Calculated properties

Formula  System  Theory  Remark  Result
Si(111) with a monolayer of H (one on each outermost Si atom)  etch step (*Si)GeH2F + H2O(g) → *SiH + GeH2F(OH)(g) (H2O breaking the last Ge-Si back bond), 1.15 nm² cell  r2SCAN+rVV10  its k-points omit Γ, so the gap may be too wide  highest occupied level of the slab (before the step, relative to vacuum) -5.24 eV; lowest unoccupied level of the slab (before the step, relative to vacuum) -3.81 eV; highest occupied level of the slab (after the step, with any gaseous product gone, relative to vacuum) -5.05 eV
noncrystalline SiO₂ surface with 4.1 OH per 100 Å²  etch step (*O)2SiF2 + HBr(g) → (*O)SiBrF2 + *OH (HBr breaking the Si-O back bond; once the site has reacted with 1 HF), at the Si that starts bonded to F at 1.57, F at 1.58, O at 1.60 and O at 1.61 Å, whose 1.61 Å bond breaks, 1.45 nm² cell  r2SCAN+rVV10  one patch of a glass that a learned potential made; one site of one small amorphous model; the surface is metastable, as it has a lower form  highest occupied level of the slab (before the step, relative to vacuum) -8.03 eV; lowest unoccupied level of the slab (before the step, relative to vacuum) -1.70 eV; change in the cell's outward dipole (at the transition state, from the surface before the step) -0.23 e Å
NH₂/NH-terminated β-Si₃N₄(0001) (6.0 NH₂/nm², 6.0 NH/nm²)  etch step (*N)2(*NH)GeF + HCl(g) → (*N)2GeClF···*NH2 (HCl adding across the Ge-N back bond (to *NH); Ge in place of the reacting Si atom), 1.50 nm² cell  r2SCAN+rVV10  -  highest occupied level of the slab (before the step, relative to vacuum) -4.49 eV; lowest unoccupied level of the slab (before the step, relative to vacuum) -0.59 eV; change in the cell's outward dipole (with the products adsorbed, from the surface before the step) -0.36 e Å